Computed values

At the HSE06 hybrid DFT level, Sc4ZrTiO2 (scandium zirconium titanium oxide) (P-3m1) (superlattice with 2/2 periodicity) shows a calculated E_gap of 0.00 eV.

According to HSE06 hybrid DFT, InGaP2 (indium gallium phosphide) (P-421m) (superlattice with 2/2 periodicity) has a ρ_calc of 4.242 g/cm3, a mean NN distance of 2.402 Å, a lattice parameter a of 6.915 Å, a c of 8.071 Å, an average distance from In to its 4 nearest neighbors of 2.551 Å and an average distance from Ga to its 4 nearest neighbors of 2.383 Å.

At the HSE06 hybrid DFT level, LaYAg2 intermetallic (Fm-3m) shows a calculated E_gap of 0.00 eV.

According to r2SCAN meta-GGA, Ti2Fe4AlGa intermetallic (Pmma) (superlattice with 2/2 periodicity) (remark: doubtful) has a magnetization M of 0.27 Bohr magnetons per atom.